When a surface Mo atom (bonded to O and 10 Mo, and to O of the adsorbate; 1.1 Å below the adsorbate-free surface's top heavy atom) beside intact adsorbed EtOH on Mo(110)-(2×1)-O (θ = 1/2, 3-fold hollow sites) (at a coverage of 0.89/nm²) is calculated with r²SCAN ΔSCF on r²SCAN+rVV10 geometries, the binding energy of the Mo 3d5/2 photoemission line (zero at the Fermi level, calibrated using one measured line) is 228.19 eV, the molybdenum 3d5/2 core-electron binding energy shift (ΔCEBE) from the same level in the substrate is 0.30 eV, the initial-state component of the Mo 3d5/2 binding energy shift with respect to the substrate line is 0.43 eV and the relaxation contribution to the Mo 3d5/2 chemical shift with respect to the substrate peak is -0.13 eV.